{"compound": "4H-SiC", "system": "interstitial platinum (Ptᵢ), 4H polytype, charge +1, spin 1/2, about C1 symmetry, nucleus: C with 3 Si at 1.79 to 2.17 Å and 1 Pt at 1.93 Å, with the most spin", "method": "HSE", "smallest-magnitude principal value of the ¹³C hyperfine tensor [MHz]": 32.9, "principal ¹³C hyperfine coupling constant of intermediate magnitude [MHz]": 35.2, "A(¹³C) principal value (largest in magnitude) [MHz]": 173, "core polarisation term of the ¹³C isotropic HFCC [MHz]": -53.5}